compound, case, theory, remark, result
a-Si₃N₄ with 4.3 NH₂ sites and 4.3 NH sites per nm² of surface, "Zr atom (bonded to 3 N and 5 C, and to N of the surface) of intact adsorbed ZrCp(NMe2)3, θ = 0.86 nm⁻²", r2SCAN ΔSCF on r2SCAN+rVV10 geometries, "its lab check passed, but had no case like this; one small patch, and a learned potential made the glass; the surface is metastable, as it has a lower form; partly dissociated, with a bond stretched by over 18%; its calibration, in a metal, may not carry over; a bond of the surface opens; less sure for a transition metal in a compound", "EB(Zr 3d5/2) (adsorbate-free surface E_vac = 0, calibrated to one experimental line) 185.54 eV"
pristine (100) surface of TiN, "reaction EtSH → SEt* + H* (by S-H scission, on the surface's metal atoms; EtSH = ethanethiol), 10 Pa gas pressure, 1.16 nm² cell", transition-state theory on rev-vdW-DF2//r2SCAN+rVV10, this method missed its lab check on sticking probabilities; a structure isn't fully relaxed, Arrhenius activation energy of the reaction from the adsorbed state at 250 °C 0.52 eV; log10 of the rate constant from the adsorbed state in s⁻¹ at 250 °C 8.0; log10 of the back-reaction rate constant in s⁻¹ at 250 °C 5.8; lg of the reactive collision probability at the surface at 250 °C -2.2